DFT results

Q: What does rev-vdW-DF2 on r2SCAN+rVV10 geometries give for one Sn atom on free-standing single-layer h-BN with a tetravacancy (one N and its three neighbours) having 6 H-terminated rim atoms, one H each (remark: the same calculation in r2SCAN+rVV10 missed its lab check)?
A: The binding energy (at its deepest site, against the free atom, positive if bound) is 0.66 eV, the energy relative to the free atom (at the transition state for passing through) is 1.03 eV, the energy relative to an adatom on the pristine sheet (at its deepest site) is -0.14 eV and the energy relative to an adatom on the pristine sheet (at the transition state for passing through) is 1.54 eV.